First-principles data

Crystal  Case  Functional  Remark  Result
the aqueous cleavage of the Ge-Ge bond of Ge(GeH3)(OH)2-GeH3 (a cluster model of germanium) by OH⁻  2 further explicit waters, etchant at 1 mol/L, associative path  ωB97M-V/SMD//B3LYP-D4  this method missed its lab check; ωB97M-V's barriers for Ge and SiGe are far above those from measured etch rates  Δ‡G at 25 °C (greatest increase from the reactants or any preceding local minimum) 62.0 kJ mol⁻¹; log10 of the Eyring rate constant per bond (s⁻¹) at 25 °C and 1 M etchant 1.9; log_10 of the per-bond second-order Eyring rate constant (M⁻¹ s⁻¹) at 25 °C in the dilute limit 2.2
wet-chemical oxidation of the Si-C bond in a SiOCH low-k dielectric (Si(OH)F2-CH3 cluster) by aqueous H2O2  3 further explicit waters, etchant at 1 mol/L, multistep oxidation  DLPNO-CCSD(T)/CBS//B3LYP-D4 plus ωB97M-V/SMD solvation  this method missed its lab check  Δ‡G at 25 °C (greatest increase from the reactants or any preceding local minimum) 142.6 kJ mol⁻¹; log10 of the Eyring rate constant per bond (s⁻¹) at 25 °C and 1 M etchant -12.2
aqueous cleavage of the Si-Si bond of SiH(OH)-SiH2 in the ring SiH(OH)(SiH2)5 (a cluster model of amorphous silicon) by HF  3 further explicit waters, etchant at 1 mol/L, associative path  LC-ωPBE-D3(BJ)/SMD//B3LYP-D4  this method missed its lab check  Δ‡G at 25 °C (greatest increase from the reactants or any preceding local minimum) 98.7 kJ mol⁻¹; log10 of the Eyring rate constant per bond (s⁻¹) at 25 °C and 1 M etchant -4.5
aqueous oxidation of the Ge-Si bond of Ge(OH)-Si at a corner of a ten-atom cage cut from silicon and capped with H, as on a (111) face, with Si elsewhere (a cluster model of SiGe) by HO2⁻  3 further explicit waters, etchant at 1 mol/L, multistep oxidation  r²SCAN-D4/SMD//B3LYP-D4  this method missed its lab check; ωB97M-V's barriers for Ge and SiGe are far above those from measured etch rates  Δ‡G at 25 °C (greatest increase from the reactants or any preceding local minimum) 25.1 kJ mol⁻¹; log10 of the Eyring rate constant per bond (s⁻¹) at 25 °C and 1 M etchant 8.4
Ta–O bond cleavage in TaO(OH)2-OTaO(OH)2 (a cluster model of Ta2O5) by HF in aqueous solution  no further explicit waters, etchant at 1 mol/L, a path on which the metal first binds the new group  ωB97M-V/SMD//B3LYP-D4  this method missed its lab check; the metal has fewer neighbors than in many solids, so may react far more easily than its film; the metal may hold too few waters; ωB97M-V's barriers on metals are below measured ones; forms with a further bridge, which can be much lower, were left out  Δ‡G at 25 °C (greatest increase from the reactants or any preceding local minimum) 71.3 kJ mol⁻¹; log10 of the Eyring rate constant per bond (s⁻¹) at 25 °C and 1 M etchant 0.3
Ge-Si bond oxidation in an aqueous medium with H2O2 as the oxidizing agent (SiGe represented by a GeF3-SiH3 cluster)  3 further explicit waters, etchant at 1 mol/L, multistep oxidation  ωB97M-V/SMD//B3LYP-D4  this method missed its lab check; ωB97M-V's barriers for Ge and SiGe are far above those from measured etch rates  Gibbs free energy barrier at 25 °C (largest rise from the reactants or any preceding minimum, including off-path minima) 72.4 kJ mol⁻¹; log10 of the Eyring rate constant per bond (s⁻¹) at 25 °C and 1 M etchant 0.1
aqueous etching of the B–O linkage of the cluster BF2-OSi(OH)3, modelling borosilicate glass, by OH⁻ and N(CH3)4⁺  3 further explicit waters, etchant at 1 mol/L, its parts already together, an alternative to the lowest path found, associative path  LC-ωPBE-D3(BJ)/SMD//B3LYP-D4  this method missed its lab check; rough, as a constrained structure stands in for a saddle  Δ‡G at 25 °C (greatest increase from the reactants or any preceding local minimum) 110.0 kJ mol⁻¹
Ge-Ge bond cleavage in GeH2(GeH3)-GeH3 (a cluster model of germanium) by HF2⁻ in aqueous solution  2 further explicit waters, etchant at 1 mol/L, direct path with no adduct  r²SCAN-D4/SMD//B3LYP-D4  this method missed its lab check; a lower path may exist; ωB97M-V's barriers for Ge and SiGe are far above those from measured etch rates  Δ‡G at 25 °C (greatest increase from the reactants or any preceding local minimum) 150.8 kJ mol⁻¹; log10 of the Eyring rate constant per bond (s⁻¹) at 25 °C and 1 M etchant -13.6
H3PO4-assisted hydrolysis of the Si–Ge bond in the SiGe cluster model Si(GeH3)2(OH)-GeH3 in aqueous solution  3 further explicit waters, etchant at 1 mol/L, direct path with no adduct  r²SCAN-D4/SMD//B3LYP-D4  this method missed its lab check; ωB97M-V's barriers for Ge and SiGe are far above those from measured etch rates  Δ‡G at 25 °C (greatest increase from the reactants or any preceding local minimum) 94.4 kJ mol⁻¹; log10 of the Eyring rate constant per bond (s⁻¹) at 25 °C and 1 M etchant -3.8
aqueous reaction Si(NH2)2(OH)-NHSiH3 + F⁻ (Si–N cleavage, SiN_x cluster model)  2 further explicit waters, etchant at 1 mol/L, an alternative to the lowest path found, associative path  PBE0-D3(BJ)/SMD//B3LYP-D4  this method missed its lab check; ωB97M-V's Si-N barriers are far below those from measured etch rates  Δ‡G at 25 °C (greatest increase from the reactants or any preceding local minimum) 59.5 kJ mol⁻¹
the aqueous cleavage of the Si-Si bond of Si(SiH3)F2-SiH3 (a cluster model of silicon) by F⁻  4 further explicit waters, etchant at 1 mol/L, associative path  LC-ωPBE-D3(BJ)/SMD//B3LYP-D4  this method missed its lab check  Δ‡G at 25 °C (greatest increase from the reactants or any preceding local minimum) 76.0 kJ mol⁻¹; log10 of the Eyring rate constant per bond (s⁻¹) at 25 °C and 1 M etchant -0.5
the aqueous cleavage of the Si-O bond of Si(CH3)(OH)2-OSiH3 (a cluster model of a low-k organosilicate) by acid hydrolysis with H3O⁺  6 further explicit waters, etchant at 1 mol/L, associative path  r²SCAN-D4/SMD//B3LYP-D4  this method missed its lab check; probably too high, as the hydronium must stay beside the bond  Δ‡G at 25 °C (greatest increase from the reactants or any preceding local minimum) 76.3 kJ mol⁻¹; log10 of the Eyring rate constant per bond (s⁻¹) at 25 °C and 1 M etchant -0.6